DFT results

We ran HISS on a (100) slab of ZnInNO (space group #29) (8.8 Å film) and found that its ionization potential (IP) is 6.3 eV.